Calculated properties

## hexagonal Ni7Ge (P-6m2)
DFT (r2SCAN) results
NN Ni–Ni separation: 2.43 Å
closest Ni–Ge contact distance: 2.48 Å

## tetragonal YBiO2I2 (P4mm)
r2SCAN+rVV10 results
closest Y–O contact distance: 2.25 Å
closest Bi–O contact distance: 2.33 Å
closest Y–I contact distance: 3.36 Å
closest Bi–I contact distance: 3.37 Å

## monoclinic Tl2TcI4Br2 (C2/m)
r2SCAN+rVV10 results
closest Tc–Br contact distance: 2.51 Å
closest Tc–I contact distance: 2.73 Å
closest Tl–Br contact distance: 3.34 Å

## rhombohedral NiCu (R-3m)
DFT (r2SCAN) results
NN Ni–Ni separation: 2.44 Å
NN Cu–Cu separation: 2.49 Å

## monoclinic KTl2Cl4 (C2/m)
r2SCAN+rVV10 results
closest Tl–Cl contact distance: 2.60 Å
closest K–Cl contact distance: 2.94 Å

## tetragonal CuGaAl4 (I4_1/amd)
DFT (r2SCAN) results
closest Cu–Al contact distance: 2.49 Å
closest Ga–Al contact distance: 2.61 Å

## tetragonal BaSrGe (P4/nmm)
DFT (r2SCAN) results
closest Sr–Ge contact distance: 3.22 Å
closest Ba–Ge contact distance: 3.23 Å

## Mn3O5(OH) (Cm)
r2SCAN+U results
closest O–H contact distance: 0.98 Å
closest Mn–O contact distance: 1.83 Å

## tetragonal C4H12Cl2CoN20 (P4nc)
r2SCAN+rVV10 results
closest N–H contact distance: 1.01 Å
NN N–N separation: 1.28 Å
closest C–N contact distance: 1.33 Å
closest Co–N contact distance: 1.93 Å
closest H–Cl contact distance: 2.16 Å
closest Co–Cl contact distance: 2.53 Å

## tetragonal Cr8Ru (I4/mmm)
DFT (r2SCAN) results
NN Cr–Cr separation: 2.52 Å
closest Cr–Ru contact distance: 2.59 Å

## tetragonal TiV2AuN (P4/mmm)
DFT (r2SCAN) results
closest V–N contact distance: 2.00 Å
closest Ti–N contact distance: 2.06 Å
closest Ti–Au contact distance: 2.83 Å

## cubic Sc4PtIn12 (Im-3m)
DFT (r2SCAN) results
closest Pt–In contact distance: 2.62 Å
NN In–In separation: 3.03 Å
closest Sc–In contact distance: 3.25 Å

## monoclinic C15H12N2O2 (Cc)
r2SCAN+rVV10 results
closest H–O contact distance: 0.97 Å
closest C–H contact distance: 1.08 Å
closest C–N contact distance: 1.16 Å
closest C–O contact distance: 1.35 Å
NN C–C separation: 1.38 Å

## tetragonal RbK2PaF8 (I-4m2)
DFT (r2SCAN) results
closest Pa–F contact distance: 2.22 Å
closest K–F contact distance: 2.73 Å
closest Rb–F contact distance: 2.77 Å

## tetragonal BaPtZnSn2 (P4/nmm)
DFT (r2SCAN) results
closest Pt–Sn contact distance: 2.70 Å
closest Zn–Sn contact distance: 2.81 Å
closest Ba–Sn contact distance: 3.56 Å

## orthorhombic Sc6CoAg2 (Amm2)
DFT (r2SCAN) results
closest Sc–Co contact distance: 2.54 Å
closest Sc–Ag contact distance: 2.87 Å

## Sc2O3 (R-3c)
DFT (r2SCAN) results
closest Sc–O contact distance: 2.06 Å

## triclinic KAg2GeF8 (P-1)
DFT (r2SCAN) results
closest Ge–F contact distance: 1.79 Å
closest Ag–F contact distance: 2.17 Å
closest K–F contact distance: 2.64 Å

## rhombohedral Zr3AuZn8 (R3m)
DFT (r2SCAN) results
NN Zn–Zn separation: 2.54 Å
closest Zr–Zn contact distance: 2.97 Å
closest Au–Zn contact distance: 3.01 Å

## Pd3Te2Se2 (C2/m)
DFT (r2SCAN) results
closest Pd–Se contact distance: 2.50 Å
closest Pd–Te contact distance: 2.67 Å

## tetragonal Pd2AuBi2 (P4/mbm)
DFT (r2SCAN) results
closest Pd–Bi contact distance: 2.83 Å
closest Pd–Au contact distance: 2.86 Å

## CsNH2 (P1)
DFT (r2SCAN) results
closest N–H contact distance: 1.02 Å
closest Cs–N contact distance: 2.99 Å

## monoclinic AgCu2PdCl8 (P2/m)
r2SCAN+U+rVV10 results
closest Cu–Cl contact distance: 2.28 Å
closest Pd–Cl contact distance: 2.31 Å
closest Ag–Cl contact distance: 2.44 Å

## tetragonal SrPdPtIn2 (P4/nmm)
DFT (r2SCAN) results
closest Pt–In contact distance: 2.65 Å
closest Pd–In contact distance: 2.67 Å
closest Sr–Pd contact distance: 3.47 Å